r²SCAN with HSE06 band edges gives As at the Se position in skutterudite Ge$_3$Rh$_2$Se$_3$ (Wyckoff site 18f, x = 0.02, y = 0.19, z = 0.33, optimal growth conditions for forming this defect) a formation energy with the Fermi level at midgap of -0.28 eV.

r²SCAN+U gives the (10-4) surface of Mn3(AsO4)2 (space group P21/c) (ending in half a plane of O over half a plane of O and O, from the bulk band edges) an E$_{vac}$ − E$_{CBM}$ of 4.60 eV.

HSE06 predicts that Co on Al's site in CdAl4As4Se (space group R3m) (site 3a at 0 0 0.4) has a (+/0) defect level above the top of the valence band of 0.03 eV, a (+/0) defect level below the bottom of the conduction band of 2.21 eV, a (0/-) defect level above the top of the valence band of 0.56 eV and a (0/-) defect level below the bottom of the conduction band of 1.68 eV.

r²SCAN with HSE06 band edges predicts that N on O's site in SrGa2O4 (space group P21/c) (site 4e at 0.45 0.14 0.47) has a (0/-) defect level above the top of the valence band of 2.98 eV and a (0/-) defect level below the bottom of the conduction band of 1.54 eV.

HSE06 predicts that the (001) surface of NaNdO2 (space group I41/amd) (ending in O over NaNd, from the bulk band edges) (remark: 4f levels left out) has an E$_{vac}$ − E$_{CBM}$ of 0.05 eV.

r²SCAN with HSE06 band edges gives interstitial H in scandium orthovanadate (ScVO$_4$) (space group Cmcm, #63) (under the most favorable growth conditions for the defect) a formation energy with the Fermi level at midgap of -0.13 eV.

r²SCAN+rVV10 with HSE06 band edges gives a vacant Se site in Mg$_4$SnSe$_6$ (magnesium tin selenide) (space group Cc, #9) (Wyckoff position 4a at (0.12, 0.27, 0.29), chemical potentials most favourable to the defect) (remark: further charges may be stable) a formation energy with the Fermi level at midgap of 0.82 eV.

HSE06 predicts that N at the O position neighboring a vacant O site in hexagonal lanthanum sesquioxide (space group P$\bar{3}$m1, #164) (remark: a level of N_O–v_O may be missing) has a metastable (5+/4+) defect level above the top of the valence band of 1.43 eV, a metastable (5+/4+) defect level below the bottom of the conduction band of 3.88 eV, a metastable (4+/3+) defect level above the top of the valence band of 1.85 eV, a metastable (4+/3+) defect level below the bottom of the conduction band of 3.46 eV, a metastable (3+/2+) defect level above the top of the valence band of 1.70 eV and a metastable (3+/2+) defect level below the bottom of the conduction band of 3.60 eV.

r²SCAN+rVV10 predicts that a self-trapped hole polaron in CuP$_{10}$ (copper phosphide) (space group P$\bar{1}$, #2) (remark: no self-trapped carrier was found) has a polaron binding energy of 0.00 eV.

r2SCAN predicts that Sc at the Hf position neighboring Ti at the Hf position in monoclinic hafnium(IV) oxide (space group P2$_1$/c, #14) has an E$_{bind}$ (energy cost of separating the pair) for Sc$_{\mathrm{Hf}}^{-}$ + Ti$_{\mathrm{Hf}}^{0}$ → (Sc$_{\mathrm{Hf}}$–Ti$_{\mathrm{Hf}}$)$^{-}$ of 0.10 eV, an E$_{bind}$ (energy cost of separating the pair) for Sc$_{\mathrm{Hf}}^{-}$ + Ti$_{\mathrm{Hf}}^{-}$ → (Sc$_{\mathrm{Hf}}$–Ti$_{\mathrm{Hf}}$)$^{2-}$ of -0.18 eV and an E$_{bind}$ (energy cost of separating the pair) for Sc$_{\mathrm{Hf}}^{-}$ + Ti$_{\mathrm{Hf}}^{2-}$ → (Sc$_{\mathrm{Hf}}$–Ti$_{\mathrm{Hf}}$)$^{3-}$ of -0.33 eV.

r²SCAN with HSE06 band edges predicts that a vacant Se site in AgGaSSe (space group I2$_1$2$_1$2$_1$, #24) has an unpaired-spin count for q = +2 of 0.00, an unpaired-spin count for q = 0 of 0.00, an unpaired-spin count for q = -1 of 1 and an unpaired-spin count for q = -2 of 0.00.

r²SCAN+rVV10 with HSE06 band edges predicts that Mg at the Bi position in bismuth(III) iodide (BiI$_3$) (space group P$\bar{3}$1m, #162) (remark: further charges may be stable) has an unpaired-spin count for q = 0 of 1 and an unpaired-spin count for q = -1 of 0.00.

r²SCAN+rVV10 gives the (101) surface of HgCdSe2 (space group I-42d) (ending in half a plane of Hg over Se and Hg, from the bulk band edges) a valence band maximum below the vacuum level of 5.98 eV.

r²SCAN with HSE06 band edges predicts that F at the O position in LiPrO$_2$ (lithium praseodymium oxide) (space group P2$_1$/c, #14) (Wyckoff site 4e at 0.07, 0.63, 0.8, growth conditions giving the lowest defect formation energy) (remark: further charges may be stable) has a ΔE$_f$(q = +1) with the Fermi energy at the VBM of -3.39 eV.

r²SCAN+rVV10 gives LaAsO3 (space group R-3m) a layer exfoliation energy of 18.1 meV/Å^2, an exfoliation energy per atom of 63 meV atom⁻¹, a single-layer ionisation potential of 6.12 eV and an electron affinity (EA) of a single layer of 1.75 eV.

r²SCAN with HSE06 band edges predicts that interstitial Ta in monoclinic zirconium(IV) oxide (space group P2$_1$/c, #14) (under the most favorable growth conditions for the defect) (remark: further charges may be stable) has a ΔE$_f$(q = +5) with the Fermi energy at the VBM of -11.25 eV, a ΔE$_f$(q = +4) with the Fermi energy at the VBM of -9.00 eV, a ΔE$_f$(q = +3) with the Fermi energy at the VBM of -5.98 eV and a ΔE$_f$(q = +2) with the Fermi energy at the VBM of -2.70 eV.

r2SCAN predicts that a (100) slab of Al$_4$SnO$_7$ (aluminum tin oxide) (space group Pmn2$_1$, #31) (top layer a half layer of SnO, then AlO) has an energy of the lowest unoccupied surface state below the CBM of 0.29 eV and a direction-averaged surface stress (tensile positive) of -0.4 N/m.

r2SCAN predicts that intermetallic Sc$_3$MgRh$_2$(100) surface (space group P4/mmm, #123) (top layer a half layer of Sc, then MgRh$_2$) has an electron work function of 2.76 eV.

r2SCAN predicts that intermetallic MnPt$_5$(110) surface (space group C2/m, #12) (top layer a half layer of Mn, then Pt) has a Δz of surface Mn (positive away from the slab center) of -0.20 Å.

r²SCAN+rVV10 with HSE06 band edges gives Sn at the Bi position in intermetallic La$_3$Cu$_3$Bi$_4$ (space group I$\bar{4}$3d, #220) (under the most favorable growth conditions for the defect) a ΔE$_f$(q = 0) with the Fermi energy at the VBM of 0.62 eV and a ΔE$_f$(q = -1) with the Fermi energy at the VBM of 0.72 eV.

r²SCAN with HSE06 band edges predicts that Mg at the Y position in Ba$_3$Y$_2$O$_6$ (barium yttrium oxide) (space group I4/mmm, #139) has a zero-phonon line energy E$_{ZPL}$ for capture of an electron by the defect with charge 0 of 3.08 eV, a Franck-Condon shift d$_{FC}$ for capture of an electron by a center of charge 0 of 1.10 eV, an average phonon energy for electron capture in charge state 0 of 46 meV, a lower bound on the HR factor for electron capture at charge 0 of 23.7, a classical activation energy for non-radiative electron capture by a centre of charge 0 of 0.89 eV and an emission peak energy for radiative electron capture in charge state 0 of 1.98 eV.

r2SCAN predicts that intermetallic HfIrSn(11$\bar{2}$1) surface (space group P$\bar{6}$2m, #189) (top layer 2 Ir, then 2 Hf) has an electron work function of 4.24 eV.

r²SCAN+rVV10 gives the (10-14) surface of MgCdTeSe (space group R3m) (ending in Cd over Te, from the bulk band edges) a valence band maximum below the vacuum level of 5.07 eV.

r2SCAN gives intermetallic FeGa$_4$Al(001) surface (space group I4/mcm, #140) (top layer 2 Ga, then Fe) an electron work function of 4.37 eV.

r2SCAN predicts that the (001) surface of AgNi(SO4)2 (space group P-1) (ending in half a plane of Ag over O) has a direction-averaged surface stress (tensile positive) of -0.1 N/m.

r²SCAN+rVV10 predicts that Au2BaGeTe4(0 1 0) (space group I222) (2 Te termination above BaAu2Ge) has a direction-averaged surface stress (tensile positive) of 0.6 N/m.

HSE06 predicts that Si at the Al position neighboring a native O interstitial in alpha-aluminum(III) oxide (space group R$\bar{3}$c, #167) has a metastable (2-/3-) defect level above the top of the valence band of 7.32 eV and a metastable (2-/3-) defect level below the bottom of the conduction band of 0.79 eV.

r2SCAN predicts that intermetallic Zr$_5$Sn$_3$(0001) surface (space group P6$_3$/mcm, #193) (top layer a half layer of Zr, then Zr$_3$Sn$_3$) has a γ$_{surf}$ of 1.58 J/m^2.

r²SCAN with HSE06 band edges predicts that N at the O position in sodium orthogermanate (Na$_4$GeO$_4$) (space group P$\bar{1}$, #2) (2i site at (0.35, 0.85, 0.93), under the growth conditions most favorable for the defect) has a formation energy with the Fermi level at midgap of 1.83 eV.

DD-RSH-CAM predicts that a vacant O site in trigonal yttrium oxide fluoride (remark: further charges may be stable) has a (2+/+) defect level above the top of the valence band of 5.83 eV, a (2+/+) defect level below the bottom of the conduction band of 2.71 eV, a (+/0) defect level above the top of the valence band of 6.06 eV, a (+/0) defect level below the bottom of the conduction band of 2.47 eV, a (0/-) defect level above the top of the valence band of 7.33 eV and a (0/-) defect level below the bottom of the conduction band of 1.20 eV.

r²SCAN+rVV10 with HSE06 band edges gives O at the Sb position in GaAlSb$_2$ (gallium aluminum antimonide) (space group P$\bar{4}$m2, #115) (under the most favorable growth conditions for the defect) (remark: further charges may be stable) a ΔE$_f$(q = +1) with the Fermi energy at the VBM of 2.79 eV, a ΔE$_f$(q = 0) with the Fermi energy at the VBM of 3.44 eV and a ΔE$_f$(q = -1) with the Fermi energy at the VBM of 3.80 eV.

r2SCAN predicts that a (201) slab of Cr$_3$B$_2$ (chromium boride) (space group P4/mbm, #127) (top layer B, then Cr) has a Δz of surface B (positive away from the slab center) of 0.00 Å.